{"compound": "Ca2AgSi3", "space_group": "Fmmm", "system": "Sn substituting for Si (site 2 of 2), 1 in 12", "method": "r²SCAN-L", "density of electronic states g(E) within roughly 0.4 eV on either side of the Fermi level [states/eV per atom]": 0.215}